Calculated properties

Al segregated at the Σ9 (114)[1-10] symmetric tilt grain boundary in fcc Cu, one segregated atom for every 1.08 nm² of boundary by r²SCAN (remark: not checked against measurements) → solute energy at the most stable free-surface site on either side of the fracture, relative to substitutional solution in bulk Cu (negative = segregates) -0.17 eV